When the (11-20) surface of Li2Fe2Ru2O9 (P-3c1) is calculated with r²SCAN, the specific surface energy is 1.20 J m⁻².
When the orthorhombic AgInS2(011) surface is calculated with r²SCAN, the specific surface energy is 0.45 J m⁻².
We ran r²SCAN on the Rb3Na2SiP3(001) surface (P21/c, no. 14) and found that its specific surface energy is 0.14 J m⁻².
When the (100) surface of LiTaNb2N4 (Pnn2) is calculated with r²SCAN, the specific surface energy is 2.34 J m⁻².
When the Li4PbO4(110) surface (Cmcm, no. 63) is calculated with r²SCAN, the specific surface energy is 0.52 J m⁻².
When the Sc4As3(10-17) surface (R-3m, no. 166) is calculated with r2SCAN+rVV10, the specific surface energy is 0.88 J m⁻².
We ran r2SCAN+rVV10 on the (11-23) surface of AsF5 (R32) and found that its specific surface energy is 0.10 J m⁻².
When the (110) surface of ZnBe3O4 (I-42m) is calculated with r²SCAN, the specific surface energy is 1.36 J m⁻².
When the Li2SiO3(100) surface (Cmc21, no. 36) is calculated with r²SCAN, the specific surface energy is 0.69 J m⁻².
When the inverse Heusler Fe2RhGe(211) surface is calculated with r²SCAN, the specific surface energy is 1.88 J m⁻².
When the (001) surface of V2O5 (C2/m) is calculated with r²SCAN, the specific surface energy is 0.02 J m⁻².
As measured, SiO2 (phase not stated) has a mean surface energy of 0.287 J/m². When the SiO2(321) surface (I-43m, no. 217) is calculated with r2SCAN+rVV10 (remark: perhaps lowered by a distortion), the specific surface energy is 1.42 J m⁻².
We ran r²SCAN on the Hf4CoC2(001) surface (Cmcm, no. 63) and found that its specific surface energy is 2.28 J m⁻².
When the (210) surface of VFeP (Pnma) is calculated with r²SCAN, the specific surface energy is 2.07 J m⁻².
When the MnCoB(001) surface (Pnma, no. 62) is calculated with r²SCAN, the specific surface energy is 2.59 J m⁻².
When the (201) surface of LiBe4BN4 (Pmmn) is calculated with r²SCAN, the specific surface energy is 0.94 J m⁻².